Relaxed structures from a DFT study of Ta at the coincidence interface of Ir(111) with Ta-terminated WC-type TaN(0001)

They can include metastable forms and reference structures, such as a clean host or a free molecule. Learned potentials proposed many of the starting structures, and made any amorphous part.

A periodic cell (Ir95N39Ta53), relaxed in r2SCAN with the first 42 atoms held:
187
Lattice="10.8748 0 0 -5.4374 9.4178 0 -5.4374 3.1393 24.319" pbc="T T T"
N 0.795 2.905 20.418
N 3.692 3.577 20.423
N -1.303 5.081 20.423
N 1.629 5.771 20.401
N -6.347 6.482 20.418
N -0.437 7.926 20.418
N 2.497 8.655 20.423
N -4.267 4.31 20.462
N -3.405 7.219 20.454
N -5.475 9.406 20.454
N -2.546 10.105 20.454
N 0.405 10.814 20.462
N -7.564 11.607 20.462
Ta 5.283 3.018 21.908
Ta -2.583 3.983 21.908
Ta 0.355 4.648 21.879
Ta 3.238 5.229 21.879
Ta -4.751 5.972 21.906
Ta -1.693 6.804 21.905
Ta 1.294 7.435 21.879
Ta -6.691 8.131 21.905
Ta -3.809 8.91 21.89
Ta -0.793 9.563 21.906
Ta -8.689 10.312 21.908
Ta -5.882 11.196 21.906
Ta -3.043 11.796 21.905
Ir 1.629 5.771 24.042
Ir 0.355 3.316 24.122
Ir 3.125 3.526 24.098
Ir -1.063 5.597 24.098
Ir -6.483 5.896 24.122
Ir -5.123 8.137 24.125
Ir 0.139 8.101 24.122
Ir -8.05 8.189 24.098
Ir -2.482 8.158 24.125
Ir -3.821 10.435 24.125
Ir -3.694 5.772 24.177
Ir -6.584 10.38 24.177
Ir -1.148 10.579 24.177
Ir -2.432 3.304 24.312
Ir -5.079 3.487 24.312
Ir -9.352 10.521 24.312
Ir 3.022 1.805 2.127
Ir 5.728 1.826 2.092
Ir 0.278 1.899 2.135
Ir 8.422 1.882 2.09
Ir -1.127 4.22 2.099
Ir 1.645 4.205 2.086
Ir 4.343 4.171 2.099
Ir 7.029 4.192 2.095
Ir -2.509 6.543 2.13
Ir 0.25 6.54 2.086
Ir 5.649 6.545 2.136
Ir 2.974 6.577 2.083
Ir -1.058 8.869 2.135
Ir 1.651 8.927 2.104
Ir 4.357 8.965 2.125
Ir -3.813 8.909 2.2
Ir -1.083 1.093 4.303
Ir 4.344 1.057 4.301
Ir 7.071 1.056 4.314
Ir -2.459 3.431 4.313
Ir 0.264 3.442 4.319
Ir 2.975 3.418 4.323
Ir 5.686 3.407 4.314
Ir -3.838 5.768 4.329
Ir -1.094 5.78 4.323
Ir 1.622 5.762 4.284
Ir 4.315 5.767 4.32
Ir 0.282 8.115 4.324
Ir 2.981 8.125 4.32
Ir 1.622 1.076 4.355
Ir -5.191 8.124 4.358
Ir -2.445 8.123 4.36
Ir -1.106 2.623 6.526
Ir 4.314 2.646 6.521
Ir 7.054 2.634 6.505
Ir -2.431 4.997 6.529
Ir 5.695 4.99 6.529
Ir -5.192 9.694 6.543
Ir -2.459 9.709 6.547
Ir 0.265 9.701 6.545
Ir 2.967 9.673 6.526
Ir 1.6 2.652 6.558
Ir 0.27 4.994 6.554
Ir 2.963 4.999 6.552
Ir -3.809 7.346 6.551
Ir 1.615 7.343 6.572
Ir 4.326 7.328 6.553
Ir -1.076 7.351 6.555
Ir 8.391 1.803 8.697
Ir 2.946 1.862 8.744
Ir 5.648 1.899 8.693
Ir 4.345 4.242 8.745
Ir 7.098 4.217 8.691
Ir -2.437 6.581 8.744
Ir 4.332 8.881 8.749
Ir 0.228 1.809 8.766
Ir -1.08 4.17 8.75
Ir 1.624 4.21 8.793
Ir 0.242 6.551 8.795
Ir 2.978 6.566 8.794
Ir 5.731 6.565 8.767
Ir -3.828 8.916 8.754
Ta 1.576 8.906 8.806
Ir -1.125 8.953 8.774
Ir -2.448 3.333 10.871
Ir 5.75 3.509 10.872
Ir 1.494 10.533 10.925
Ir 0.306 3.36 11.049
Ir -3.713 5.748 10.999
Ir -6.65 10.399 11.023
Ir -1.143 10.599 11.008
Ir 3.059 3.529 11.07
Ir -1.063 5.63 11.083
Ir 4.354 5.858 11.061
Ir -5.159 8.107 11.063
Ir 0.13 8.054 11.104
Ir 2.848 8.132 11.08
Ir -2.472 8.176 11.059
Ir -3.872 10.463 11.053
Ir 1.612 5.778 11.194
Ta -0.436 1.765 13.289
Ta 2.41 2.373 13.29
Ta 5.302 3.022 13.286
Ta -2.577 3.982 13.283
Ta 0.349 4.65 13.326
Ta 3.244 5.225 13.327
Ta -4.738 5.98 13.29
Ta -1.696 6.809 13.294
Ta 1.304 7.448 13.338
Ta -6.678 8.145 13.305
Ta -3.802 8.914 13.287
Ta -0.783 9.582 13.29
Ta 2.203 10.293 13.305
N -2.114 2.184 14.739
N -4.259 4.318 14.736
N -3.402 7.223 14.739
N -5.47 9.403 14.741
N -2.542 10.104 14.736
N 0.407 10.812 14.743
N 0.8 2.902 14.778
N 3.701 3.577 14.775
N -1.299 5.081 14.777
N 1.632 5.772 14.8
N 4.534 6.483 14.782
N -0.434 7.93 14.782
N 2.501 8.66 14.792
Ta 2.472 2.384 16.165
Ta 5.397 3.103 16.16
Ta -2.559 3.847 16.16
Ta 0.374 4.57 16.178
Ta 3.303 5.282 16.179
Ta -4.653 6.008 16.164
Ta -1.721 6.74 16.167
Ta 1.22 7.463 16.184
Ta -6.727 8.191 16.172
Ta -3.805 8.911 16.157
Ta -0.867 9.627 16.165
Ta 2.063 10.366 16.167
Ta -5.893 11.097 16.165
N 0.796 2.873 17.599
N 3.727 3.583 17.599
N -4.232 4.318 17.599
N -1.311 5.051 17.599
N 1.631 5.771 17.602
N -6.315 6.496 17.6
N -3.396 7.219 17.598
N -0.462 7.945 17.601
N 2.479 8.679 17.604
N -5.475 9.401 17.599
N -2.547 10.111 17.597
N 0.385 10.838 17.601
N -7.569 11.578 17.6
Ta 5.393 3.103 19.038
Ta -2.563 3.847 19.037
Ta 0.37 4.57 19.022
Ta 3.3 5.28 19.023
Ta -4.656 6.008 19.034
Ta -1.724 6.739 19.031
Ta 1.22 7.462 19.024
Ta -6.729 8.192 19.033
Ta -3.807 8.91 19.034
Ta -0.87 9.627 19.034
Ta -8.815 10.365 19.039
Ta -5.896 11.097 19.034
Ta -2.969 11.8 19.03

A periodic cell (Ir95N39Ta53), relaxed in r2SCAN with the first 42 atoms held:
187
Lattice="10.8748 0 0 -5.4374 9.4178 0 -5.4374 3.1393 24.319" pbc="T T T"
N 0.795 2.905 20.418
N 3.692 3.577 20.423
N -1.303 5.081 20.423
N 1.629 5.771 20.401
N -6.347 6.482 20.418
N -0.437 7.926 20.418
N 2.497 8.655 20.423
N -4.267 4.31 20.462
N -3.405 7.219 20.454
N -5.475 9.406 20.454
N -2.546 10.105 20.454
N 0.405 10.814 20.462
N -7.564 11.607 20.462
Ta 5.283 3.018 21.908
Ta -2.583 3.983 21.908
Ta 0.355 4.648 21.879
Ta 3.238 5.229 21.879
Ta -4.751 5.972 21.906
Ta -1.693 6.804 21.905
Ta 1.294 7.435 21.879
Ta -6.691 8.131 21.905
Ta -3.809 8.91 21.89
Ta -0.793 9.563 21.906
Ta -8.689 10.312 21.908
Ta -5.882 11.196 21.906
Ta -3.043 11.796 21.905
Ir 1.629 5.771 24.042
Ir 0.355 3.316 24.122
Ir 3.125 3.526 24.098
Ir -1.063 5.597 24.098
Ir -6.483 5.896 24.122
Ir -5.123 8.137 24.125
Ir 0.139 8.101 24.122
Ir -8.05 8.189 24.098
Ir -2.482 8.158 24.125
Ir -3.821 10.435 24.125
Ir -3.694 5.772 24.177
Ir -6.584 10.38 24.177
Ir -1.148 10.579 24.177
Ir -2.432 3.304 24.312
Ir -5.079 3.487 24.312
Ir -9.352 10.521 24.312
Ir 3.025 1.81 2.127
Ir 5.73 1.83 2.099
Ir 0.283 1.901 2.135
Ir 8.428 1.882 2.09
Ir -1.122 4.223 2.096
Ir 1.649 4.204 2.085
Ir 4.346 4.173 2.097
Ir 7.031 4.195 2.092
Ir -2.508 6.549 2.13
Ir 0.255 6.545 2.087
Ir 5.652 6.549 2.137
Ir 2.977 6.581 2.088
Ir -1.056 8.877 2.133
Ir 1.657 8.933 2.095
Ir 4.361 8.968 2.129
Ir -3.811 8.914 2.201
Ir -1.091 1.091 4.33
Ir 4.36 1.056 4.327
Ir 7.073 1.065 4.311
Ir -2.443 3.445 4.283
Ir 0.268 3.446 4.321
Ir 2.967 3.432 4.296
Ir 5.691 3.413 4.31
Ir -3.831 5.77 4.329
Ir -1.09 5.782 4.32
Ir 1.626 5.778 4.309
Ir 4.321 5.767 4.321
Ir 0.286 8.102 4.294
Ir 2.984 8.129 4.323
Ir 1.63 1.084 4.357
Ir -5.184 8.129 4.357
Ir -2.442 8.127 4.358
Ir -1.102 2.638 6.525
Ir 7.057 2.638 6.509
Ir 1.614 2.659 6.546
Ir 4.34 2.654 6.544
Ir -2.43 4.997 6.522
Ir 5.707 4.998 6.526
Ir -1.071 7.356 6.546
Ir -2.453 9.714 6.546
Ir 0.265 9.711 6.532
Ir 2.978 9.68 6.525
Ir 0.273 4.999 6.565
Ir 2.975 4.997 6.554
Ir -3.798 7.344 6.552
Ir 1.617 7.344 6.558
Ir 4.332 7.327 6.557
Ir -5.18 9.701 6.551
Ir 8.406 1.809 8.698
Ir 2.94 1.868 8.734
Ta 5.662 1.894 8.736
Ir -1.072 4.176 8.746
Ir 7.111 4.228 8.694
Ir 4.349 4.26 8.746
Ir -2.428 6.586 8.748
Ir -3.811 8.922 8.748
Ir 4.339 8.891 8.746
Ir 0.237 1.818 8.772
Ir 1.639 4.207 8.795
Ir 0.254 6.566 8.792
Ir 2.978 6.581 8.798
Ir 5.745 6.566 8.767
Ir 1.586 8.907 8.75
Ir -1.12 8.965 8.768
Ir -2.438 3.333 10.87
Ir 5.757 3.538 10.896
Ir 1.516 10.518 10.915
Ir 0.321 3.37 11.047
Ir -3.697 5.762 11.011
Ir -5.137 8.119 11.049
Ir -6.622 10.404 11.014
Ir -1.164 10.607 11.016
Ir 3.075 3.543 11.089
Ir -1.051 5.653 11.071
Ir 4.356 5.888 11.065
Ir 0.182 8.126 11.062
Ir -2.453 8.182 11.065
Ir 2.841 8.166 11.089
Ir -3.856 10.476 11.058
Ir 1.623 5.786 11.18
Ta -0.443 1.771 13.289
Ta 2.402 2.37 13.295
Ta 5.297 2.993 13.294
Ta -2.593 3.977 13.283
Ta 0.345 4.65 13.322
Ta 3.243 5.22 13.325
Ta -4.748 5.973 13.291
Ta -1.702 6.801 13.293
Ta 1.301 7.443 13.328
Ta 4.192 8.137 13.293
Ta -3.805 8.916 13.286
Ta -0.779 9.562 13.296
Ta 2.188 10.311 13.31
N -2.121 2.18 14.743
N -4.264 4.314 14.743
N -3.404 7.221 14.736
N -5.471 9.406 14.738
N -2.546 10.101 14.739
N 0.797 2.902 14.778
N 3.7 3.574 14.775
N -1.305 5.078 14.775
N 1.63 5.77 14.797
N 4.531 6.481 14.781
N -0.437 7.927 14.781
N 2.5 8.655 14.782
N 0.406 10.805 14.752
Ta 2.47 2.381 16.166
Ta 5.394 3.102 16.164
Ta -2.562 3.845 16.161
Ta 0.371 4.568 16.177
Ta 3.3 5.28 16.178
Ta -4.656 6.006 16.164
Ta -1.725 6.737 16.166
Ta 1.22 7.459 16.18
Ta -6.729 8.189 16.168
Ta -3.808 8.909 16.156
Ta -0.869 9.624 16.167
Ta 2.061 10.362 16.168
Ta -5.895 11.096 16.164
N 0.795 2.872 17.599
N 3.725 3.582 17.6
N -4.234 4.316 17.6
N -1.313 5.05 17.599
N 1.63 5.769 17.6
N -6.317 6.495 17.599
N -3.398 7.218 17.597
N -0.463 7.942 17.6
N 2.478 8.677 17.602
N -5.477 9.4 17.597
N -2.548 10.11 17.598
N 0.383 10.836 17.602
N -7.571 11.576 17.601
Ta 5.392 3.102 19.039
Ta -2.563 3.846 19.038
Ta 0.37 4.569 19.022
Ta 3.299 5.28 19.022
Ta -4.657 6.008 19.034
Ta -1.725 6.738 19.031
Ta 1.219 7.461 19.023
Ta -6.73 8.191 19.032
Ta -3.808 8.91 19.033
Ta -0.871 9.626 19.034
Ta -8.816 10.364 19.04
Ta -5.897 11.096 19.034
Ta -2.97 11.8 19.031

A periodic cell (Ir95N39Ta53), relaxed in r2SCAN with the first 42 atoms held:
187
Lattice="10.8748 0 0 -5.4374 9.4178 0 -5.4374 3.1393 24.319" pbc="T T T"
N 0.795 2.905 20.418
N 3.692 3.577 20.423
N -1.303 5.081 20.423
N 1.629 5.771 20.401
N -6.347 6.482 20.418
N -0.437 7.926 20.418
N 2.497 8.655 20.423
N -4.267 4.31 20.462
N -3.405 7.219 20.454
N -5.475 9.406 20.454
N -2.546 10.105 20.454
N 0.405 10.814 20.462
N -7.564 11.607 20.462
Ta 5.283 3.018 21.908
Ta -2.583 3.983 21.908
Ta 0.355 4.648 21.879
Ta 3.238 5.229 21.879
Ta -4.751 5.972 21.906
Ta -1.693 6.804 21.905
Ta 1.294 7.435 21.879
Ta -6.691 8.131 21.905
Ta -3.809 8.91 21.89
Ta -0.793 9.563 21.906
Ta -8.689 10.312 21.908
Ta -5.882 11.196 21.906
Ta -3.043 11.796 21.905
Ir 1.629 5.771 24.042
Ir 0.355 3.316 24.122
Ir 3.125 3.526 24.098
Ir -1.063 5.597 24.098
Ir -6.483 5.896 24.122
Ir -5.123 8.137 24.125
Ir 0.139 8.101 24.122
Ir -8.05 8.189 24.098
Ir -2.482 8.158 24.125
Ir -3.821 10.435 24.125
Ir -3.694 5.772 24.177
Ir -6.584 10.38 24.177
Ir -1.148 10.579 24.177
Ir -2.432 3.304 24.312
Ir -5.079 3.487 24.312
Ir -9.352 10.521 24.312
Ir 3.016 1.805 2.13
Ir 5.72 1.824 2.093
Ir 0.273 1.899 2.133
Ir 8.419 1.878 2.091
Ir -1.131 4.215 2.106
Ir 1.639 4.199 2.087
Ir 4.335 4.168 2.096
Ir 7.022 4.19 2.09
Ir -2.515 6.542 2.126
Ir 0.246 6.537 2.083
Ir 5.642 6.544 2.132
Ir 2.967 6.575 2.086
Ir -1.063 8.869 2.135
Ir 1.647 8.926 2.096
Ir 4.352 8.965 2.126
Ir -3.821 8.909 2.197
Ir 4.344 1.045 4.329
Ir -1.107 1.076 4.327
Ir 7.058 1.052 4.306
Ir -2.474 3.427 4.304
Ir 0.25 3.44 4.313
Ir 2.965 3.417 4.322
Ir 5.675 3.407 4.305
Ir -3.852 5.764 4.321
Ir -1.106 5.775 4.314
Ir 1.611 5.771 4.304
Ir 4.306 5.763 4.316
Ir -2.46 8.116 4.349
Ir 0.273 8.11 4.314
Ir 2.971 8.12 4.321
Ir 1.611 1.071 4.352
Ir -5.199 8.119 4.353
Ir -1.121 2.626 6.524
Ir 4.302 2.647 6.524
Ir 7.054 2.637 6.478
Ir 1.576 2.655 6.521
Ir -2.451 4.989 6.514
Ir 5.685 4.987 6.524
Ir -3.819 7.338 6.543
Ir -1.092 7.321 6.514
Ir -5.2 9.689 6.545
Ir -2.473 9.701 6.541
Ir 0.238 9.696 6.53
Ir 2.954 9.669 6.531
Ir 0.249 4.985 6.556
Ir 2.951 4.995 6.561
Ir 1.598 7.333 6.567
Ir 4.317 7.323 6.552
Ir 8.367 1.793 8.705
Ir 2.927 1.864 8.736
Ir 5.641 1.887 8.7
Ir 7.08 4.21 8.686
Ir 4.324 4.253 8.739
Ir -2.45 6.574 8.738
Ir -3.839 8.91 8.744
Ir 0.213 1.814 8.752
Ir -1.103 4.164 8.753
Ir 1.6 4.195 8.788
Ir 0.23 6.551 8.791
Ir 2.951 6.571 8.8
Ir 5.725 6.561 8.768
Ir -1.142 8.927 8.767
Ir 1.56 8.908 8.762
Ir 4.321 8.885 8.754
Ir -2.487 3.316 10.873
Ir 5.719 3.518 10.869
Ir 1.428 10.477 10.927
Ta -1.221 10.597 10.883
Ir -3.731 5.74 10.991
Ir 4.332 5.861 11.048
Ir -6.663 10.398 11.02
Ir -3.899 10.474 11.032
Ir 0.275 3.357 11.055
Ir 3.029 3.527 11.067
Ir -1.085 5.635 11.079
Ir 0.136 8.05 11.112
Ir -5.167 8.11 11.056
Ir -2.483 8.178 11.067
Ir 2.804 8.162 11.108
Ir 1.585 5.791 11.189
Ta -0.429 1.758 13.293
Ta 2.414 2.371 13.298
Ta 5.34 3.016 13.29
Ta -2.553 3.986 13.281
Ta 0.352 4.652 13.325
Ta 3.26 5.22 13.324
Ta -4.729 5.989 13.285
Ta -1.666 6.824 13.298
Ta 1.331 7.439 13.341
Ta -6.664 8.143 13.294
Ta -3.758 8.928 13.283
Ta -0.73 9.542 13.336
Ta 2.222 10.316 13.305
N -2.099 2.186 14.746
N -4.239 4.32 14.735
N -3.388 7.226 14.737
N -5.454 9.406 14.737
N -2.528 10.099 14.749
N 0.811 2.902 14.78
N 3.718 3.569 14.766
N -1.285 5.083 14.782
N 1.647 5.768 14.802
N 4.548 6.483 14.78
N -0.415 7.919 14.793
N 2.52 8.663 14.787
N 0.438 10.816 14.755
Ta 2.485 2.382 16.167
Ta 5.411 3.103 16.163
Ta -2.547 3.849 16.161
Ta 0.385 4.57 16.179
Ta 3.315 5.28 16.178
Ta -4.642 6.009 16.162
Ta -1.712 6.739 16.171
Ta 1.235 7.462 16.187
Ta -6.715 8.191 16.169
Ta -3.794 8.911 16.158
Ta -0.855 9.629 16.174
Ta 2.077 10.365 16.172
Ta -5.881 11.097 16.166
N 0.805 2.872 17.599
N 3.736 3.583 17.599
N -4.224 4.318 17.599
N -1.303 5.051 17.601
N 1.641 5.769 17.602
N -6.307 6.496 17.599
N -3.389 7.219 17.598
N -0.453 7.944 17.603
N 2.489 8.679 17.604
N -5.467 9.401 17.598
N -2.538 10.111 17.6
N 0.394 10.839 17.605
N -7.561 11.578 17.602
Ta 5.397 3.103 19.039
Ta -2.558 3.847 19.038
Ta 0.375 4.57 19.023
Ta 3.304 5.28 19.022
Ta -4.652 6.008 19.033
Ta -1.72 6.739 19.032
Ta 1.224 7.462 19.025
Ta -6.725 8.191 19.032
Ta -3.804 8.91 19.034
Ta -0.865 9.627 19.037
Ta -8.81 10.365 19.041
Ta -5.892 11.097 19.034
Ta -2.964 11.8 19.031

A slab (Ir95N39Ta53, net moment 3.9 μB), relaxed in r2SCAN with the first 42 atoms held:
187
Lattice="10.8748 0 0 -5.4374 9.4178 0 0 0 34.94" pbc="T T F"
N 0.794 2.904 13.614
N 3.691 3.576 13.62
N -1.304 5.081 13.62
N 1.628 5.771 13.597
N 4.528 6.481 13.614
N -0.437 7.926 13.614
N 2.497 8.654 13.62
N 2.89 0.687 13.651
N 5.841 1.395 13.658
N 8.748 2.189 13.658
N 6.608 4.309 13.658
N -3.405 7.219 13.651
N 5.399 9.405 13.651
Ta 4.644 0.145 15.103
Ta 7.623 0.894 15.105
Ta -0.446 1.777 15.103
Ta 2.394 2.377 15.102
Ta 5.282 3.017 15.105
Ta 8.292 3.983 15.105
Ta 0.354 4.648 15.075
Ta 3.237 5.228 15.075
Ta 6.123 5.971 15.103
Ta -1.693 6.804 15.102
Ta 1.293 7.435 15.075
Ta 4.184 8.131 15.102
Ta -3.809 8.91 15.086
Ir 1.628 5.771 17.238
Ir 1.616 1.017 17.322
Ir 0.355 3.316 17.318
Ir 3.124 3.526 17.295
Ir -1.064 5.597 17.295
Ir 4.391 5.895 17.318
Ir 0.139 8.101 17.318
Ir 5.751 8.137 17.322
Ir -2.483 8.158 17.322
Ir 2.824 8.189 17.295
Ir 9.727 0.962 17.374
Ir 4.289 1.16 17.374
Ir 7.18 5.771 17.374
Ir 6.96 1.103 17.509
Ir 8.442 3.304 17.509
Ir 5.795 3.487 17.509
Ta 4.556 0.216 6.505
Ta 7.484 0.942 6.506
Ta -0.464 1.665 6.505
Ta 2.465 2.388 6.504
Ta 5.393 3.113 6.506
Ta 8.319 3.838 6.506
Ta 0.372 4.562 6.5
Ta 3.302 5.287 6.5
Ta 6.229 6.012 6.506
Ta -1.72 6.736 6.504
Ta 1.209 7.462 6.5
Ta 4.138 8.186 6.504
Ta -3.81 8.91 6.507
N 2.883 0.697 7.97
N 5.811 1.423 7.97
N 8.739 2.149 7.97
N 0.792 2.872 7.966
N 3.72 3.595 7.966
N 6.646 4.321 7.971
N -1.302 5.046 7.966
N 1.628 5.77 7.961
N 4.557 6.495 7.966
N -3.393 7.22 7.97
N -0.464 7.944 7.966
N 2.466 8.67 7.966
N 5.394 9.394 7.97
Ta 4.557 0.215 9.36
Ta 7.486 0.942 9.361
Ta -0.463 1.667 9.36
Ta 2.465 2.388 9.357
Ta 5.393 3.112 9.361
Ta 8.318 3.84 9.361
Ta 0.372 4.564 9.351
Ta 3.301 5.286 9.351
Ta 6.227 6.012 9.36
Ta -1.72 6.737 9.357
Ta 1.211 7.462 9.351
Ta 4.139 8.187 9.357
Ta -3.809 8.91 9.362
N 2.886 0.696 10.799
N 5.815 1.421 10.8
N 8.738 2.153 10.8
N 0.792 2.873 10.789
N 3.721 3.59 10.789
N 6.643 4.319 10.8
N -1.307 5.048 10.789
N 1.628 5.771 10.778
N 4.555 6.495 10.789
N -3.395 7.218 10.799
N -0.463 7.943 10.789
N 2.47 8.673 10.789
N 5.394 9.397 10.799
Ta 4.565 0.209 12.232
Ta 7.494 0.944 12.236
Ta -0.461 1.677 12.232
Ta 2.466 2.384 12.226
Ta 5.39 3.104 12.236
Ta 8.312 3.846 12.236
Ta 0.37 4.569 12.212
Ta 3.297 5.282 12.212
Ta 6.218 6.008 12.232
Ta -1.724 6.738 12.226
Ta 1.217 7.46 12.212
Ta 4.142 8.189 12.226
Ta -3.809 8.91 12.234
Ir 0.257 0.257 19.61
Ir 2.978 0.3 19.61
Ir 5.649 0.264 19.647
Ir 8.371 0.262 19.643
Ir -1.046 2.589 19.646
Ir 1.657 2.649 19.621
Ir 4.363 2.688 19.642
Ir -2.407 4.947 19.643
Ir 0.296 4.966 19.614
Ir 2.994 5.02 19.615
Ir 5.724 5.046 19.646
Ir -3.783 7.34 19.61
Ir -1.088 7.309 19.621
Ir 1.598 7.331 19.615
Ir 4.32 7.357 19.621
Ir 7.068 2.632 19.714
Ir 0.288 1.836 21.84
Ir 2.999 1.853 21.843
Ir -1.055 4.189 21.824
Ir 1.647 4.2 21.842
Ir 4.346 4.238 21.823
Ir -2.445 6.547 21.843
Ir 0.262 6.545 21.842
Ir 2.985 6.572 21.842
Ir 5.713 6.577 21.84
Ir -3.806 8.912 21.832
Ir -1.106 8.904 21.841
Ir 1.604 8.89 21.824
Ir 4.341 8.915 21.844
Ir 8.431 1.839 21.861
Ir 5.701 1.85 21.861
Ir 7.075 4.209 21.861
Ir 1.634 1.066 24.079
Ir 4.353 1.061 24.074
Ir 7.069 1.064 24.067
Ir 9.79 1.066 24.075
Ir 0.275 3.418 24.071
Ir 2.995 3.418 24.07
Ir 5.712 3.418 24.067
Ir 8.43 3.417 24.067
Ir -1.088 5.769 24.07
Ir 1.632 5.773 24.062
Ir 4.35 5.775 24.071
Ir 7.066 5.772 24.074
Ir -2.445 8.124 24.08
Ir 0.272 8.126 24.071
Ir 2.99 8.13 24.07
Ir 5.707 8.128 24.079
Ir 0.271 0.283 26.28
Ir 2.998 0.28 26.279
Ir 5.718 0.285 26.281
Ir 8.423 0.287 26.28
Ir -1.095 2.636 26.281
Ir 1.635 2.637 26.274
Ir 4.363 2.635 26.279
Ir -2.447 4.979 26.28
Ir 0.274 4.986 26.28
Ir 2.996 4.988 26.28
Ir 5.715 4.979 26.28
Ir -3.805 7.337 26.28
Ir -1.083 7.339 26.273
Ir 1.632 7.343 26.281
Ir 4.348 7.343 26.275
Ta 7.07 2.634 26.36
Ir 0.288 1.849 28.446
Ir 2.984 1.846 28.447
Ir 1.636 4.195 28.442
Ir -2.442 6.567 28.447
Ir 0.267 6.559 28.441
Ir 2.999 6.563 28.442
Ir 5.705 6.569 28.446
Ir -3.804 8.912 28.445
Ir -1.092 8.9 28.447
Ir 4.359 8.906 28.447
Ir 5.717 1.851 28.493
Ir 8.425 1.852 28.491
Ir -1.094 4.197 28.457
Ir 4.362 4.198 28.457
Ir 7.07 4.196 28.492
Ir 1.632 8.922 28.458
